Simulation summary

AlGa$_{2}$P$_{2}$Sb (#8) was studied in PBEsol (remark: doubtful), where its static dielectric constant equals 14.0.

CdCaBaPAs (#36) was studied in PBEsol (remark: doubtful), where its static dielectric constant equals 18.7.

Within PBEsol, ordered Cs$_{0.5}$Rb$_{0.5}$AuO (#71) is found to have a static dielectric constant of 7.7.

KRbAsOF5 (Imm2) was studied in PBEsol, where its static dielectric constant equals 6.1.

ordered GaP$_{0.75}$As$_{0.125}$Sb$_{0.125}$ (#38) was studied in PBEsol (remark: doubtful), where its static dielectric constant equals 13.9.

Ba$_{2}$SH$_{2}$ (#164) was studied in PBEsol, where its static dielectric constant equals 10.9.

Within PBEsol, Mg2PdO4 (Cmmm) is found to have a static dielectric constant of 9.0.

RaBa$_{3}$F$_{8}$ (#221) was studied in PBEsol, where its static dielectric constant equals 8.5.

Within PBEsol, Cs3Bi3S3Te2Se (Cm) (remark: doubtful) is found to have a static dielectric constant of 33.2.

Within PBEsol, ZnAgPSO$_{3}$ (#1) is found to have a static dielectric constant of 7.7.

Within PBEsol, K$_{2}$RbFrBrCl$_{3}$ (#6) is found to have a static dielectric constant of 6.0.

Within PBEsol, Rb$_{3}$HCl$_{2}$ (#164) is found to have a static dielectric constant of 6.3.

GaGeO$_{3}$ (#162) was studied in PBEsol, where its static dielectric constant equals 10.0.

Li$_{2}$SOH$_{2}$ (#31) was studied in PBEsol, where its static dielectric constant equals 7.6.

Within r2SCAN+D3(BJ)-ATM, ordered Cd$_{0.25}$Hg$_{0.25}$Zn$_{0.5}$Te (#115) (remark: doubtful) is found to have a static dielectric constant of 13.1.

Al$_{3}$BiO$_{6}$ (#5) was studied in PBEsol, where its static dielectric constant equals 8.5.